Calculated properties

According to r2SCAN+rVV10 with HSE06 band edges, a film of TiO2 (101) (I4_1/amd) on trigonal La2O3 (0001) has a valence-band edge of TiO2 above that of La2O3 of -0.59 eV and a conduction-band edge of TiO2 above that of La2O3 of -2.27 eV.
According to r2SCAN+rVV10, Al (001) on Ta2C (01−11) (remark: this method failed its lab check) has a work of separation of 3.05 J m⁻², a work of adhesion (limited to the metal's work of cohesion) of 2.39 J m⁻² and a θc of 0 °.
According to r2SCAN+rVV10 with HSE06 band edges, a film of LiBr (110) on ZnPtF6 (01-12) has a valence-band edge of LiBr above that of ZnPtF6 of 1.84 eV and a conduction-band edge of LiBr above that of ZnPtF6 of 3.71 eV.
According to r2SCAN with HSE06 band edges, ScSn2 on InGaAs2(001) (remark: this method failed its lab check) has an n-type Schottky barrier height of -0.46 eV and a p-type Schottky barrier height of 0.98 eV.
At the r2SCAN+rVV10 with dielectric-dependent hybrid r2SCAN band edges level, a film of BeTe (110) on SiGe (110), lattice match 2 (remark: this method missed its lab check) shows a valence-band edge of BeTe above that of SiGe of -0.84 eV and a conduction-band edge of BeTe above that of SiGe of 0.87 eV.
At the r2SCAN+rVV10 with HSE06 band edges level, a film of rhombohedral GeTe (11-20) on TiO2 (110) (P4_2/mnm) shows a valence-band edge of GeTe above that of TiO2 of 3.09 eV and a conduction-band edge of GeTe above that of TiO2 of 0.42 eV.
At the r2SCAN+rVV10 level, R3c LiTaO3(11-20) on Fm-3m TiN(100) (remark: an idealized interface; this method failed its lab check) shows a clamped-ion inverse interface capacitance of -1.6 m²/F and an EOT adder in the frozen-ion approximation of -0.6 Å.
According to r2SCAN+rVV10, a film of InN (10-10) on Si (110) (remark: this method missed its lab check) has a valence-band edge of InN above that of Si of -1.20 eV and a conduction-band edge of InN above that of Si of -1.87 eV.